HSE06 run on scandium-doped tetragonal HfO₂ (P42/nmc), 6.25% of cation sites, with O vacancies on 1.56% (compensating) plus 1.56% (uncompensated) of O sites, relaxed lattice parameters and positions (zero stress), one Hf₃₀Sc₂O₆₂ SQS, no configurational averaging (remark: not checked against measurements; the tetragonal cell is distorted, and is tetragonal only on average) finished: shortest edge of the pseudocubic cell = 5.063 Å, middle edge of the pseudocubic cell = 5.094 Å, longest edge of the pseudocubic cell = 5.166 Å
r²SCAN+rVV10 run on α-AlF₃(011̄2) with one extra AlF₃ formula unit, ligand transfer F* + SiCl4 → Cl* + SiFCl3, which hands Cl to the added Al atom (originally bonded to 5 F; already with 1 Cl in place of as many F), surface unit cell of 1.92 nm² finished: length of the new Cl-Al bond in the product = 2.38 Å
r²SCAN with HSE06 band edges run on ferroelectric LiTaO₃, As dopant on a Ta site, growth conditions chosen to minimise the dopant's formation energy, chemical potentials of -0.26 eV (As) and -6.03 eV (Ta) referenced to the elements (remark: not checked against measurements) finished: formation energy with Fermi level at valence band top (charge 0) = 1.28 eV, formation energy with Fermi level at valence band top (charge -1) = 5.43 eV, formation energy with Fermi level at valence band top (charge -2) = 8.82 eV, formation energy with Fermi level in mid gap = 1.28 eV
r²SCAN+rVV10 run on wurtzite-structure Al₀.₇₅Sc₀.₂₅N with 33.3% of its cation sites occupied by Ga, σ = 0, monodomain, single SQS configuration, Al₂₀Ga₁₆Sc₁₂N₄₈ (remark: not checked against measurements) finished: elastic constant C11 = 318 GPa, elastic constant C12 = 145 GPa, elastic constant C13 = 125 GPa, elastic constant C33 = 265 GPa, elastic constant C44 = 93 GPa